Relaxed structures from a DFT study of interstitial W at the ⟨100⟩ edge dislocation in W (Im-3m)

They can include metastable forms and reference structures, such as a clean host or a free molecule. Learned potentials proposed many of the starting structures, and made any amorphous part.

The defect in the dipole's cell (W589), relaxed in PBEsol with the first 384 atoms held:
589
Lattice="33.445 0 0 0.0809 31.2054 2.2307 0 0 8.9226" pbc="T T T"
W 2.45 0.112 2.232
W 15.821 0.064 2.232
W 5.795 0.27 2.232
W 12.425 0.322 2.232
W 9.115 0.389 2.233
W 30.802 2.045 2.232
W 17.658 2.068 2.232
W 0.664 2.185 2.232
W 3.999 2.333 2.232
W 14.274 2.309 2.232
W 7.396 2.539 2.232
W 10.779 2.627 2.232
W 22.636 4.068 2.231
W 25.859 4.076 2.231
W 19.402 4.161 2.232
W 29.096 4.163 2.231
W 16.137 4.323 2.232
W 32.348 4.284 2.231
W 2.171 4.414 2.232
W 12.809 4.541 2.233
W 5.481 4.56 2.232
W 8.957 4.834 2.232
W 21.084 6.326 2.231
W 24.266 6.288 2.231
W 27.449 6.329 2.231
W 17.896 6.437 2.232
W 30.641 6.422 2.231
W 0.392 6.541 2.232
W 14.69 6.59 2.232
W 3.595 6.667 2.232
W 11.393 6.681 2.233
W 6.807 6.814 2.232
W 22.718 8.534 2.231
W 25.854 8.534 2.232
W 19.59 8.608 2.232
W 28.993 8.598 2.231
W 16.487 8.743 2.232
W 32.126 8.707 2.232
W 1.792 8.837 2.232
W 13.454 8.913 2.232
W 4.85 8.987 2.232
W 7.802 9.185 2.233
W 10.563 9.183 2.232
W 21.205 10.814 2.231
W 24.3 10.77 2.231
W 27.401 10.803 2.231
W 18.135 10.932 2.232
W 30.495 10.9 2.231
W 0.12 11.032 2.232
W 15.109 11.109 2.232
W 3.159 11.185 2.232
W 12.132 11.34 2.232
W 6.156 11.366 2.233
W 9.147 11.52 2.232
W 22.769 13.034 2.231
W 25.846 13.027 2.231
W 19.71 13.134 2.232
W 28.918 13.105 2.231
W 31.969 13.237 2.232
W 16.683 13.304 2.232
W 1.557 13.392 2.232
W 13.679 13.516 2.232
W 4.576 13.559 2.232
W 7.603 13.698 2.233
W 10.657 13.694 2.232
W 33.437 15.603 2.232
W 15.21 15.702 2.232
W 3.022 15.76 2.233
W 6.063 15.893 2.233
W 9.124 15.944 2.233
W 12.184 15.875 2.233
W 1.46 17.969 2.232
W 4.512 18.101 2.233
W 13.72 18.072 2.232
W 7.584 18.179 2.233
W 10.661 18.172 2.233
W 2.935 20.306 2.233
W 6.028 20.403 2.233
W 9.13 20.437 2.233
W 12.224 20.392 2.233
W 4.436 22.608 2.233
W 7.576 22.673 2.232
W 10.712 22.672 2.233
W 2.789 24.784 2.233
W 5.981 24.877 2.233
W 9.164 24.918 2.233
W 12.345 24.88 2.233
W 4.334 27.044 2.233
W 7.571 27.131 2.233
W 10.794 27.138 2.233
W 2.628 29.161 2.232
W 5.926 29.295 2.233
W 12.462 29.318 2.232
W 9.198 29.371 2.233
W 0.782 0.036 4.463
W 4.119 0.189 4.463
W 14.101 0.205 4.463
W 7.46 0.346 4.463
W 10.766 0.388 4.463
W 32.454 2.115 4.462
W 15.971 2.182 4.463
W 2.324 2.257 4.463
W 5.684 2.424 4.463
W 12.457 2.529 4.462
W 9.075 2.605 4.463
W 21.022 4.102 4.462
W 24.245 4.059 4.462
W 27.475 4.113 4.462
W 17.77 4.238 4.462
W 30.719 4.221 4.462
W 0.532 4.348 4.462
W 14.488 4.428 4.463
W 3.808 4.481 4.462
W 7.179 4.674 4.463
W 10.594 4.912 4.462
W 22.674 6.297 4.462
W 25.855 6.3 4.462
W 19.489 6.374 4.462
W 29.042 6.37 4.462
W 16.29 6.512 4.463
W 32.237 6.48 4.462
W 1.988 6.603 4.462
W 5.187 6.731 4.463
W 13.061 6.655 4.463
W 8.479 6.904 4.462
W 24.284 8.525 4.462
W 21.151 8.563 4.462
W 27.423 8.559 4.462
W 30.56 8.65 4.462
W 18.032 8.67 4.462
W 0.24 8.77 4.463
W 14.951 8.826 4.463
W 3.329 8.908 4.463
W 11.968 9.009 4.462
W 6.335 9.067 4.464
W 9.197 9.36 4.463
W 22.75 10.782 4.462
W 25.85 10.777 4.462
W 28.95 10.845 4.462
W 19.666 10.865 4.462
W 16.614 11.014 4.463
W 32.033 10.962 4.462
W 1.644 11.107 4.463
W 13.614 11.212 4.463
W 4.661 11.273 4.463
W 7.637 11.475 4.463
W 10.658 11.481 4.463
W 24.307 13.019 4.462
W 21.236 13.073 4.462
W 27.384 13.057 4.462
W 18.192 13.211 4.462
W 30.446 13.166 4.462
W 0.043 13.313 4.463
W 15.179 13.408 4.463
W 3.068 13.475 4.463
W 6.085 13.639 4.463
W 12.176 13.619 4.463
W 9.13 13.722 4.463
W 31.923 15.524 4.463
W 16.715 15.603 4.463
W 1.507 15.683 4.463
W 4.54 15.831 4.463
W 13.7 15.797 4.463
W 7.59 15.933 4.464
W 10.656 15.926 4.463
W 33.387 17.894 4.463
W 2.984 18.04 4.463
W 15.238 17.995 4.463
W 12.194 18.133 4.463
W 6.046 18.15 4.464
W 9.123 18.187 4.464
W 1.396 20.244 4.463
W 13.764 20.341 4.463
W 4.48 20.361 4.463
W 7.579 20.429 4.463
W 10.68 20.424 4.464
W 2.869 22.557 4.463
W 6.007 22.647 4.463
W 12.279 22.643 4.463
W 9.146 22.681 4.463
W 4.387 24.836 4.464
W 7.574 24.906 4.463
W 10.756 24.91 4.463
W 2.711 26.986 4.463
W 5.955 27.093 4.463
W 9.185 27.148 4.463
W 12.408 27.104 4.463
W 0.975 29.091 4.463
W 4.28 29.231 4.463
W 14.113 29.237 4.463
W 7.566 29.345 4.463
W 10.829 29.363 4.463
W 2.45 0.112 6.693
W 15.821 0.064 6.694
W 5.795 0.27 6.694
W 12.425 0.322 6.694
W 9.115 0.389 6.694
W 30.802 2.045 6.693
W 17.658 2.068 6.693
W 0.664 2.185 6.693
W 3.999 2.333 6.693
W 14.274 2.309 6.694
W 7.396 2.539 6.694
W 10.779 2.627 6.694
W 22.636 4.068 6.693
W 25.859 4.076 6.693
W 19.402 4.161 6.693
W 29.096 4.163 6.693
W 16.137 4.323 6.693
W 32.348 4.284 6.693
W 2.171 4.414 6.693
W 12.809 4.541 6.694
W 5.481 4.56 6.694
W 8.957 4.834 6.694
W 21.084 6.326 6.693
W 24.266 6.288 6.693
W 27.449 6.329 6.693
W 17.896 6.437 6.693
W 30.641 6.422 6.693
W 0.392 6.541 6.693
W 14.69 6.59 6.693
W 3.595 6.667 6.693
W 11.393 6.681 6.694
W 6.807 6.814 6.693
W 22.718 8.534 6.693
W 25.854 8.534 6.693
W 19.59 8.608 6.693
W 28.993 8.598 6.693
W 16.487 8.743 6.693
W 32.126 8.707 6.693
W 1.792 8.837 6.693
W 13.454 8.913 6.693
W 4.85 8.987 6.694
W 7.802 9.185 6.694
W 10.563 9.183 6.694
W 21.205 10.814 6.693
W 24.3 10.77 6.692
W 27.401 10.803 6.693
W 18.135 10.932 6.693
W 30.495 10.9 6.693
W 0.12 11.032 6.693
W 15.109 11.109 6.693
W 3.159 11.185 6.693
W 12.132 11.34 6.693
W 6.156 11.366 6.694
W 9.147 11.52 6.694
W 22.769 13.034 6.693
W 25.846 13.027 6.693
W 19.71 13.134 6.693
W 28.918 13.105 6.693
W 31.969 13.237 6.693
W 16.683 13.304 6.693
W 1.557 13.392 6.693
W 13.679 13.516 6.694
W 4.576 13.559 6.694
W 7.603 13.698 6.694
W 10.657 13.694 6.694
W 33.437 15.603 6.694
W 15.21 15.702 6.693
W 3.022 15.76 6.694
W 6.063 15.893 6.694
W 9.124 15.944 6.694
W 12.184 15.875 6.694
W 1.46 17.969 6.694
W 4.512 18.101 6.694
W 13.72 18.072 6.694
W 7.584 18.179 6.694
W 10.661 18.172 6.694
W 2.935 20.306 6.694
W 6.028 20.403 6.694
W 9.13 20.437 6.694
W 12.224 20.392 6.694
W 4.436 22.608 6.694
W 7.576 22.673 6.694
W 10.712 22.672 6.694
W 2.789 24.784 6.694
W 5.981 24.877 6.694
W 9.164 24.918 6.694
W 12.345 24.88 6.694
W 4.334 27.044 6.694
W 7.571 27.131 6.694
W 10.794 27.138 6.694
W 2.628 29.161 6.694
W 5.926 29.295 6.694
W 12.462 29.318 6.694
W 9.198 29.371 6.694
W 0.782 0.036 8.924
W 4.119 0.189 8.924
W 14.101 0.205 8.925
W 7.46 0.346 8.925
W 10.766 0.388 8.925
W 32.454 2.115 8.924
W 15.971 2.182 8.924
W 2.324 2.257 8.924
W 5.684 2.424 8.925
W 12.457 2.529 8.924
W 9.075 2.605 8.925
W 21.022 4.102 8.924
W 24.245 4.059 8.924
W 27.475 4.113 8.924
W 17.77 4.238 8.924
W 30.719 4.221 8.924
W 0.532 4.348 8.924
W 14.488 4.428 8.925
W 3.808 4.481 8.924
W 7.179 4.674 8.924
W 10.594 4.912 8.924
W 22.674 6.297 8.924
W 25.855 6.3 8.924
W 19.489 6.374 8.924
W 29.042 6.37 8.923
W 16.29 6.512 8.924
W 32.237 6.48 8.924
W 1.988 6.603 8.924
W 5.187 6.731 8.925
W 13.061 6.655 8.925
W 8.479 6.904 8.924
W 24.284 8.525 8.924
W 21.151 8.563 8.924
W 27.423 8.559 8.924
W 30.56 8.65 8.924
W 18.032 8.67 8.924
W 0.24 8.77 8.924
W 14.951 8.826 8.924
W 3.329 8.908 8.924
W 11.968 9.009 8.924
W 6.335 9.067 8.925
W 9.196 9.36 8.925
W 22.75 10.782 8.924
W 25.85 10.777 8.924
W 28.95 10.845 8.924
W 19.666 10.865 8.924
W 16.614 11.014 8.925
W 32.033 10.962 8.924
W 1.644 11.107 8.925
W 13.614 11.212 8.924
W 4.661 11.273 8.925
W 7.637 11.475 8.925
W 10.658 11.481 8.925
W 24.307 13.019 8.924
W 21.236 13.073 8.924
W 27.384 13.057 8.924
W 18.192 13.211 8.924
W 30.446 13.166 8.924
W 0.043 13.313 8.925
W 15.179 13.408 8.924
W 3.068 13.475 8.924
W 6.085 13.639 8.925
W 12.176 13.619 8.925
W 9.13 13.722 8.925
W 31.923 15.524 8.924
W 16.715 15.603 8.924
W 1.507 15.683 8.924
W 4.54 15.831 8.924
W 13.7 15.797 8.924
W 7.59 15.933 8.924
W 10.656 15.926 8.924
W 33.387 17.894 8.923
W 2.984 18.04 8.924
W 15.238 17.995 8.924
W 12.194 18.133 8.924
W 6.046 18.15 8.924
W 9.123 18.187 8.924
W 1.396 20.244 8.924
W 13.764 20.341 8.924
W 4.48 20.361 8.924
W 7.579 20.429 8.924
W 10.68 20.424 8.924
W 2.869 22.557 8.924
W 6.007 22.647 8.924
W 12.279 22.643 8.924
W 9.146 22.681 8.924
W 4.387 24.836 8.924
W 7.574 24.906 8.924
W 10.756 24.91 8.924
W 2.711 26.986 8.924
W 5.955 27.093 8.924
W 9.185 27.148 8.924
W 12.408 27.104 8.924
W 0.975 29.091 8.924
W 4.28 29.231 8.924
W 14.113 29.237 8.924
W 7.566 29.345 8.924
W 10.829 29.363 8.924
W 24.248 26.492 2.026
W 21.863 24.434 2.145
W 24.238 1.832 2.231
W 20.968 1.903 2.232
W 27.502 1.901 2.232
W 21.249 15.332 2.231
W 24.307 15.264 2.233
W 27.368 15.311 2.231
W 30.409 15.444 2.231
W 18.221 15.5 2.232
W 22.778 17.516 2.232
W 25.83 17.509 2.23
W 28.858 17.641 2.234
W 19.752 17.684 2.232
W 31.876 17.809 2.232
W 16.746 17.897 2.232
W 24.295 19.699 2.231
W 21.298 19.848 2.231
W 27.292 19.825 2.225
W 30.286 20.012 2.233
W 18.315 20.086 2.234
W 33.317 20.17 2.232
W 15.289 20.269 2.232
W 22.862 21.993 2.225
W 25.69 21.994 2.2
W 28.625 22.202 2.234
W 19.952 22.259 2.235
W 31.664 22.362 2.233
W 1.313 22.497 2.233
W 16.923 22.454 2.233
W 13.832 22.596 2.232
W 26.747 24.402 2.178
W 29.893 24.531 2.234
W 18.69 24.607 2.232
W 33.059 24.665 2.232
W 15.517 24.769 2.234
W 20.589 26.677 2.229
W 28.008 26.653 2.239
W 31.283 26.796 2.233
W 1.09 26.925 2.232
W 17.282 26.886 2.233
W 14.022 27.047 2.232
W 26.037 28.645 2.24
W 22.562 28.656 2.237
W 19.144 28.913 2.235
W 29.447 28.873 2.238
W 32.771 29.025 2.233
W 15.767 29.141 2.232
W 24.309 30.812 2.234
W 20.982 30.926 2.238
W 27.627 30.915 2.24
W 30.977 31.097 2.235
W 17.598 31.152 2.234
W 24.282 24.242 3.18
W 22.606 1.852 4.46
W 25.866 1.854 4.46
W 19.314 1.982 4.46
W 29.146 1.971 4.46
W 22.775 15.282 4.462
W 25.84 15.274 4.462
W 19.732 15.408 4.462
W 28.891 15.371 4.462
W 24.304 17.492 4.462
W 21.261 17.59 4.462
W 27.347 17.565 4.462
W 30.364 17.727 4.462
W 18.253 17.794 4.462
W 22.785 19.743 4.462
W 25.811 19.731 4.462
W 28.78 19.935 4.462
W 19.818 19.987 4.462
W 31.795 20.093 4.462
W 16.81 20.185 4.463
W 24.297 21.89 4.462
W 21.471 22.191 4.462
W 27.113 22.155 4.462
W 30.13 22.289 4.462
W 18.462 22.369 4.462
W 33.203 22.434 4.463
W 15.387 22.533 4.463
W 20.302 24.515 4.462
W 28.306 24.463 4.462
W 31.472 24.599 4.463
W 1.203 24.727 4.463
W 17.112 24.691 4.462
W 13.931 24.834 4.463
W 22.603 26.317 4.463
W 26.014 26.299 4.462
W 29.645 26.719 4.463
W 18.939 26.778 4.462
W 32.907 26.86 4.463
W 15.654 26.97 4.463
W 24.305 28.538 4.462
W 20.912 28.729 4.462
W 27.69 28.711 4.462
W 17.452 29.028 4.462
W 31.11 28.952 4.463
W 22.656 30.841 4.462
W 25.96 30.835 4.462
W 19.311 31.022 4.462
W 29.292 30.998 4.462
W 32.644 31.172 4.463
W 24.281 24.24 5.746
W 24.238 1.836 6.693
W 20.968 1.903 6.693
W 27.503 1.902 6.693
W 21.249 15.332 6.693
W 24.307 15.264 6.691
W 27.368 15.311 6.692
W 30.408 15.444 6.693
W 18.221 15.5 6.693
W 22.778 17.516 6.692
W 25.83 17.509 6.694
W 28.858 17.641 6.691
W 19.752 17.684 6.692
W 31.876 17.81 6.693
W 16.746 17.897 6.693
W 24.295 19.699 6.693
W 21.298 19.848 6.693
W 27.292 19.825 6.698
W 30.286 20.012 6.691
W 18.315 20.086 6.691
W 33.317 20.17 6.693
W 15.289 20.27 6.693
W 22.861 21.993 6.698
W 25.69 21.993 6.723
W 28.625 22.202 6.69
W 19.952 22.259 6.689
W 31.664 22.361 6.693
W 1.313 22.497 6.693
W 16.923 22.454 6.692
W 13.832 22.596 6.693
W 26.746 24.402 6.748
W 29.893 24.531 6.692
W 18.69 24.607 6.692
W 33.059 24.665 6.694
W 15.517 24.769 6.692
W 20.589 26.677 6.695
W 28.007 26.653 6.686
W 31.283 26.796 6.693
W 1.09 26.925 6.693
W 17.282 26.886 6.692
W 14.022 27.047 6.693
W 26.036 28.646 6.685
W 22.562 28.656 6.687
W 19.144 28.913 6.689
W 29.447 28.873 6.687
W 32.771 29.025 6.693
W 15.767 29.141 6.693
W 24.309 30.812 6.69
W 20.982 30.926 6.686
W 27.627 30.915 6.684
W 30.977 31.097 6.691
W 17.598 31.152 6.691
W 21.861 24.433 6.777
W 24.25 26.492 6.897
W 22.606 1.852 8.925
W 25.866 1.854 8.926
W 19.314 1.982 8.925
W 29.146 1.971 8.926
W 22.776 15.282 8.923
W 25.84 15.273 8.923
W 19.731 15.406 8.924
W 28.891 15.371 8.923
W 24.304 17.489 8.923
W 21.258 17.583 8.923
W 27.347 17.563 8.923
W 30.366 17.726 8.924
W 18.25 17.792 8.924
W 22.782 19.726 8.923
W 25.799 19.739 8.923
W 28.787 19.92 8.924
W 19.81 19.973 8.924
W 31.796 20.093 8.924
W 16.808 20.182 8.923
W 24.239 21.885 8.923
W 27.142 22.13 8.923
W 21.426 22.16 8.924
W 30.136 22.286 8.924
W 18.444 22.36 8.923
W 33.205 22.433 8.924
W 15.383 22.533 8.924
W 25.026 24.363 8.925
W 20.249 24.5 8.923
W 28.326 24.46 8.923
W 31.474 24.598 8.924
W 1.203 24.727 8.924
W 17.103 24.69 8.924
W 13.928 24.834 8.924
W 22.326 26.468 8.923
W 26.351 26.553 8.924
W 29.657 26.727 8.924
W 18.93 26.787 8.923
W 32.908 26.861 8.924
W 15.653 26.971 8.924
W 24.3 28.62 8.923
W 20.867 28.78 8.923
W 27.775 28.789 8.924
W 17.451 29.033 8.924
W 31.114 28.956 8.924
W 22.648 30.854 8.923
W 25.971 30.852 8.924
W 19.298 31.035 8.923
W 29.313 31.018 8.924
W 32.646 31.173 8.924
